## Pd3PtSe8 (space group R-3)
DFT (PBEsol) results
bulk modulus: 95 GPa

## Pd3PtTe5Se3 (space group #1)
DFT (LDA) results
remark: doubtful: it includes the strain energy of another functional's geometry
E_f: -0.37 eV atom⁻¹

## WNa6P4 (space group #186), As_P defect (7-fold site), 1 out of 16
DFT (r2SCAN) results
a: 9.122 Å
c: 7.167 Å
average distance from the impurity site to its closest neighbour: 2.400 Å
relative change in mean atomic volume: 0.472 %

## AgCu3Ni4Co4Al4 (space group #71)
hybrid DFT (HSE06) results
remark: doubtful
E_f: -0.24 eV atom⁻¹

## ordered W0.25Mo0.75Se1.5Te0.5 (space group #25), Sb_Te defect, 1 out of 4
r2SCAN+rVV10 results
remark: doubtful: the moment doesn't fit the electron count, so bands are partly filled on this k-mesh
net spin magnetisation per cell: 0.877 μ_B
largest atomic spin magnetic moment: 0.175 μ_B

## AlPt2Ti (space group #123), (1 1 0) face, 4.0 Å thick film
DFT (r2SCAN) results
mean nearest-neighbor separation: 2.640 Å
z_max − z_min of the slab's atomic positions: 2.229 Å
separation of the closest pair of atoms: 2.619 Å

## ordered Ta0.5Nb1.5SnO6 (space group #1)
MACE-MPA-0 (machine-learned potential) results
bulk modulus: 88 GPa

## ZrSi2 (space group C2/c), W substituting for Zr, 1 in 10
SCAN+rVV10 results
density of states within about 0.4 eV of the Fermi energy: 0.319 states/eV per atom

## Al12Ni3CoTa8 (space group #166)
DFT (PBEsol) results
density of states within about 0.4 eV of the Fermi energy: 0.626 states/eV per atom
energy of mixing ΔE_mix (reference states: Ta2NiAl3 and Ta2CoAl3, both in space group R-3m): 0.925 meV/atom

## KHI2 (space group #140)
DFT (PBEsol) results
remark: doubtful: two programs disagree under PBEsol
conduction-band effective mass: 0.29 mₑ

## Sn4AgNi2 (space group #166), (10-11) face, 10.9 Å thick film
DFT (r2SCAN) results
density of states within about 0.2 eV of the Fermi energy: 0.396 states/eV per atom

## ordered Sn0.25Ge0.75 (space group #5)
DFT (PBEsol) results
volume: 25.6 Å^3/atom

## Cu3GeO4, slab cut parallel to the (010) plane, about 11 Å thick, orientation given in the ordered crystal's axes, with sulfur in place of the outermost oxygen
DFT (r2SCAN) results
density of states within about 0.2 eV of the Fermi energy: 0.281 states/eV per atom
spin polarization near the Fermi level: -41.52 %
largest atomic spin magnetic moment: 0.326 μ_B

## AlAg2Sc2 (space group #65), (1 0 0) face, 8.8 Å thick film
DFT (r2SCAN) results
density of states within about 0.2 eV of the Fermi energy: 0.866 states/eV per atom

## Ag3ZnIn3 (space group P63/mmc), (0001) surface, 4.5 Å film
r2SCAN+D3(BJ)-ATM results
remark: doubtful
density of states within about 0.2 eV of the Fermi energy: 0.539 states/eV per atom

## ZrTi3C2Se2 (space group P3m1), neutral Ti vacancy (site 2 of 3), 32-atom cell
hybrid DFT (HSE06) results
calculated HOMO-LUMO gap: 0.000 eV